Computed values

[ωB97X-D3(BJ)] gaseous Mo(NtBu)2(NMe2)2⁻, doublet, anion of: bis(tert-butylimido)bis(dimethylamido)molybdenum: Hirshfeld spin population of each N(CH₃)₂ group = 0.08